gaseous SiH2I2 | PBE0-D3(BJ) | Si-I distance 2.43 Å | Si-H distance 1.48 Å
substitutional Nb on the Ta site in amorphous Ta₄N₅, mean of the per-site values | PBEsol on r2SCAN geometries (remark: not checked against measurements; a learned potential made the glass) | substitution energy (against bulk Nb and bulk Ta) -0.01 eV
CH₃N(CH)CH₃ on Al/Ni-terminated NiAl(110) | rev-vdW-DF2 | net Bader charge on the adsorbate -1.06 e | work function change on adsorption (one adsorbate per 0.94 nm²) -0.87 eV | highest harmonic wavenumber of the adsorbate 3010 cm-1
clean (001) face of TiSi₂ in the C54 structure, N atom (in C8H24N4Ta; bonded to 2 C and Ta, and to Ti of the surface; one of 2 alike) of reacted Ta(NMe2)5 (split into C8H24N4Ta (on Si and Ti) and C2H6N (on Ti)), adsorbed at an areal density of 0.64/nm² | PBEsol ΔSCF on r2SCAN+rVV10 geometries (remark: not checked against measurements; the thin slab distorts; the surface is metastable, as it has a lower form; other products may be lower) | core-level N 1s binding-energy shift (relative to N bonded to 2 C and Ta in gaseous Ta(NMe2)5, the mean over its unlike such atoms, after adding the adsorbate-free surface's work function) -0.76 eV
free-standing (110) slab of tetragonal (P42/nmc) ZrO₂ with 6 cation layers, hkl in the 3.6 × 3.6 × 5.2 Å cell setting, 1 HF/26 Å² adsorbed on each face | r2SCAN+rVV10 (remark: not checked against measurements; it may have no barrier to the lower form; sensitive to the arrangement of H; only metastable; the k-mesh can miss a band edge) | electron affinity (from the bulk band edge, mean of both faces) 3.48 eV
amorphous InGaZnO4 of low density (5.53 g/cm³), O atom (bonded to 1 In, 1 Ga and 1 Zn at 1.86 to 2.08 Å), defect-free, quenched sample 6 | LAK on r2SCAN geometries (remark: such values missed their lab check; a learned potential made the glass) | quadrupole coupling C_Q of ¹⁷O 4.45 MHz
bare ruthenium(0001), reaction [C3H9OSi]* + Hf(NMe2)4 → NMe2* + [C3H9OSi]Hf(NMe2)3* (Hf(NMe2)4 = tetrakis(dimethylamido)hafnium) at a full inhibitor layer of methoxytrimethylsilane (bound by SiMe3(OMe) → SiC4H11O* + ½ H2; 2.5 per nm²), less one molecule per cell,, lateral cell area: 1.57 nm² | rev-vdW-DF2//r2SCAN+rVV10 (remark: not checked against measurements; from a constrained structure, not a true saddle) | transition-state energy (relative to the separated reactants) 0.34 eV | activation barrier (from the adsorbed state) 1.27 eV
P at the (114)[11̄0] Σ9 STGB of bcc Mo, solute in place of Mo, solute density per area 4.75 nm⁻² | r2SCAN + Landauer transport (remark: this method missed its lab check on pure metals' clean boundaries; may not be converged) | specific resistance added to the clean boundary's 0.352 fΩ m² | specific resistance 1.24 fΩ m² | mean electron reflection probability 60.4 % | Landauer conductance per area 0.4863 ×10¹⁵ S/m²
reaction Al(CH₃)₃* → Al(CH₃)₂* + CH₃* on Al-terminated γ-TiAl(110) | harmonic transition-state theory on r2SCAN+rVV10//rev-vdW-DF2 (remark: the same calculation in rev-vdW-DF2 missed its lab check on barriers; the slab's lower magnetic state isn't used) | log10 of the forward rate constant in s⁻¹ (200 °C) 11.7 | log10 of the forward rate constant in s⁻¹ (300 °C) 11.8 | log10 of the forward rate constant in s⁻¹ (400 °C) 11.8 | log10 of the backward rate constant in s⁻¹ (300 °C, per site at unit coverages) 12.4 | log10 of the reaction probability per collision from the gas (300 °C) 0.0
Ta(NH)Cl₃* → TaCl₃* + NH* on the N-terminated ε-TaN(101̄1) surface | optB88-vdW//rev-vdW-DF2 (remark: this method puts whole depositions too far uphill) | reaction energy (each species adsorbed separately) -0.04 eV
polar o-phase (Pca21) HfO₂ (011) film with 8 layers of metal ions and vacuum on both sides, P ∥ c, 1 NH₃(ads) per face, 37 Å² cell | r2SCAN on r2SCAN+rVV10 geometries (remark: not checked against measurements; includes the effect of the field from its faces' net charge; it may have no barrier to the lower form; only metastable) | excess energy per surface area (mean of both faces, relative to the crystal and free NH3 at 0 K) 1.305 J/m² | energy relative to the bulk monoclinic (P21/c) phase and free NH3 at 0 K 439.9 meV per cation
Al₃Zr₄ [#191], zirconium-on-aluminum-site plus aluminum monovacancy pair | DFT (PBEsol) (remark: not checked against measurements) | binding energy (positive if they attract) (Al vacancy and Zr on Al's site) 0.91 eV